Computed values

Ag1 K1 Se1 in P4/nmm was studied in r2SCAN+rVV10 and r2SCAN, where its strongest infrared line equals 137 cm-1, its strongest infrared line's intensity equals 167 km/mol, its total infrared intensity equals 324 km/mol and its highest polar longitudinal frequency equals 172 cm-1. Within r2SCAN and HSE06, Cu1 F4 Na2 in P2_1/c is found to have a strongest infrared line of 431 cm-1, a strongest infrared line's intensity of 225 km/mol, a total infrared intensity of 1105 km/mol and a highest polar longitudinal frequency of 546 cm-1. Ba1 Bi2 Sr2 in P-3m1 was studied in r2SCAN+rVV10 and r2SCAN, where its strongest infrared line equals 116 cm-1, its strongest infrared line's intensity equals 260 km/mol, its total infrared intensity equals 596 km/mol and its highest polar longitudinal frequency equals 135 cm-1. Within DFT-r2SCAN, Br2 H12 Sr7 in P-6 is found to have a strongest infrared line of 696 cm-1, a strongest infrared line's intensity of 9499 km/mol, a total infrared intensity of 36652 km/mol and a highest polar longitudinal frequency of 1064 cm-1.